{"compound": "zinc blende boron monophosphide", "space_group": "F-43m", "system": "Mo_B defect, charge -1", "method": "r²SCAN", "d(Mo–P) for the 4 closest P atoms [angstrom]": 2.22, "Mo–P stretching force constant for the 4 nearest P neighbors [eV/Å²]": 18.3}